Calculated properties

CaC₄O₄ [I4₁/amd, #141] by HSE06, without spin-orbit coupling → calculated photodiode band gap 5.43 eV
ZnCa₂O₃ [Cmcm, #63] by r2SCAN meta-GGA → net magnetization 0.00 μB per atom
SnZr₃O₈ [P4̄3m, #215] by HSE06, with r2SCAN's spin-orbit correction → calculated photodiode band gap 5.77 eV
MnSc₂H₆ [Fm3̄m, #225] by r2SCAN meta-GGA → rigidity modulus 53 GPa, Young's modulus 137 GPa
WHg₂O₄ [C2/c, #15], gap: G0W0, wavelength: 589, thickness: 500 by G0W0@r2SCAN → one-shot GW gap E_g to which the spectrum is adjusted 3.43 eV
Zr6PdZn [Pm-3] by DFT (PBEsol) → logarithmic average phonon frequency ω_log 12.4 meV, clean-limit London penetration depth 70 nm, clean-limit coherence length 26 nm, relative spread of the superconducting gap Δ_k across the Fermi surface 28 %, λ_ep⟨(ħω)²⟩ 192 meV²
Ca₂OS [Pmmn, #59] by HSE06 hybrid DFT → formation enthalpy -2.58 eV/atom
SrSn3 [R-3m] by r2SCAN meta-GGA → bulk modulus K 29 GPa